Computed values

crystal & space group & case & functional & remark & result \\
\hline
Al4AsP3 & Pm-3m & - & rSCAN & doubtful & electronic DOS in a window of about ±0.4 eV centered on the Fermi energy 0.321 states/eV per atom \\
zincblende BeSe & - & Au(Be) center, 1 in every 27 substituted & HSE06 & - & substitutional energy 3.54 eV \\
VSn3SSe7 & Pm & sheet, 2 layers & HSE06+D3(BJ) & - & calculated band gap 0.45 eV \\
Cu2In2S3Te & C2 & I substituting for S (site 1 of 2), 16.7% I & r2SCAN & - & unit-cell edge length a 13.11 Å; lattice parameter b 5.844 Å; c lattice constant 5.793 Å; mean distance between the dopant and its 4 nearest neighbours 2.918 Å; relative change in mean atomic volume 7.518 % \\
SrY2F8 & C2 & (001) facet, 15.4-Å-thick slab & r2SCAN & - & E_surf 0.63 J/m^2 \\
Ta3Te4 & P63/m & (0001) surface, 5.3 Å film & r2SCAN & - & avg. NN distance rNN 2.725 Å; slab thickness d between the centres of the outermost atoms 4.327 Å; min. internuclear distance 2.625 Å \\
CdGePAs & Cc & (010) facet, 16.5-Å-thick slab & PBEsol+D3(BJ) & - & VBM depth below vacuum 5.14 eV \\
CsInVCl6 & P312 & neutral V interstitial, 27-atom cell & r2SCAN & not the ground state & net magnetic moment of the simulation cell (spin only) 8 μB; largest local spin magnetic moment μ_spin 2.483 μB \\
K2YO6I & Fm-3m & (110) facet, 11.6-Å-thick slab & HSE06 & - & VBM depth below vacuum 6.51 eV \\
AuAgIn & I4mm & (110) facet, 15.2-Å-thick slab & r²SCAN+SOC & doubtful: it includes the strain energy of another functional's geometry & E_surf 0.50 J/m^2 \\
Pd3Au5 & Cmmm & - & EAM (force field) & - & B0 175 GPa \\
CsVI3 & P6_3/mmc & Vac(I)[0] center, supercell of 30 atoms & r2SCAN & not the ground state & net magnetic moment of the simulation cell (spin only) 19 μB; largest local spin magnetic moment μ_spin 3.011 μB \\
YRuSi & Pnma & (010) facet, 4.3-Å-thick slab & r2SCAN & - & work function Φ 3.10 eV \\
SiN2 & Pa-3 & (001) facet, 4.4-Å-thick slab & PET-OMat-S (machine-learned potential) & - & E_surf 1.96 J/m^2 \\
hexagonal diamond Si & P6_3/mmc & Mn(Si) center, 1 in every 72 substituted & vdW-DF-C09 & - & net magnetic moment of the simulation cell (spin only) 3.013 μB; largest local spin magnetic moment μ_spin 3.140 μB \\
NbTi3O8 & Immm & - & PBEsol & - & electronic DOS in a window of about ±0.4 eV centered on the Fermi energy 0.474 states/eV per atom \\
wolframite-type InNbO4 & - & Gd(Nb) center, 1 in every 4 substituted & SevenNet-0 (machine-learned potential) & - & substitutional energy 2.73 eV \\
Cu3Al & P3m1 & (11-20) facet, 4.0-Å-thick slab & HSE06 & - & calculated band gap 0.00 eV \\
alpha-Po & - & (311) facet, 5.0-Å-thick slab & r2SCAN & - & avg. NN distance rNN 3.128 Å; slab thickness d between the centres of the outermost atoms 3.903 Å; min. internuclear distance 3.079 Å \\
LaIrGe2 & - & (001) thin film, roughly 9 Å in thickness, outermost Ir sites occupied by Pt & optB86b-vdW & - & electronic DOS in a window of about ±0.2 eV centered on the Fermi energy 0.472 states/eV per atom \\
Zr2Ti3Ir & R-3m & vanadium incorporated on the Ti sublattice, 1 in every 12 substituted & PBEsol & - & electronic DOS in a window of about ±0.4 eV centered on the Fermi energy 1.116 states/eV per atom \\
A15 V3Sb & Pm-3n & - & r²SCAN+SOC & - & electronic DOS in a window of about ±0.4 eV centered on the Fermi energy 0.704 states/eV per atom \\
Cu8GaAl2 & P-1 & (100) facet, 10.6-Å-thick slab & vdW-DF3-opt2 & doubtful: it includes the strain energy of another functional's geometry & E_surf 1.79 J/m^2 \\
CaCo2Sn2 & I4/mmm & (100) facet, 6.3-Å-thick slab & vdW-DF-cx+SOC & doubtful & work function Φ 3.76 eV \\
Ga2NP & Cm & (010) facet, 5.3-Å-thick slab & PBEsol & - & electron affinity 4.36 eV \\
Y3Al2S6 & C2/m & - & PET-MAD-S 1.6 (machine-learned potential) & - & Voigt–Reuss–Hill shear modulus 44.12 GPa; VRH-averaged elastic modulus E 107.8 GPa; highest phonon frequency at q = 0 for the cell used in the calculation 326.1 1/cm; ΔH_mix relative to Al5S6 (C2/m) and Y5S6 (C2/m) 95.38 meV/atom; Poisson's ratio (Voigt–Reuss–Hill average) 0.222; vL (polycrystal) 5.737 km/s \\
TaW2Mo & P4/mmm & Sc substituting for Ta, 1 in 8 & r2SCAN & - & unit-cell edge length a 3.190 Å; c lattice constant 6.414 Å; mean distance between the dopant and its 8 nearest neighbours 2.822 Å; relative change in mean atomic volume 0.276 % \\
YSc3Al2N6 & P2/m & neutral Sc vacancy (site 2 of 2), 24-atom cell & HISS & - & calculated widest band gap in the vicinity of the Fermi level 1.225 eV; calculated highest occupied to lowest unoccupied eigenvalue gap 0.000 eV; largest local spin magnetic moment μ_spin 0.479 μB \\
CoPt5 & Amm2 & Pd(Pt) center (site 3 of 5), 1 in every 30 substituted & PBEsol+DMFT & - & highest long-lived on-site d-electron moment in the paramagnetic (PM) phase 1.772 μB; highest instantaneous on-site magnetic moment of the d electrons 1.991 μB \\
Ca2Rh3Pt & R-3m & Ag(Rh) center, 1 in every 12 substituted & optB88-vdW & doubtful: it includes the strain energy of another functional's geometry & substitutional energy 0.22 eV \\
MnFe4Ni5 & P4/m & - & PBEsol+SOC & - & magnetization M 1.53 μB per atom \\
Ga3Al2N2Sb3 & Cm & (010) surface, 3.8 Å film & r2SCAN & - & electron affinity 3.54 eV \\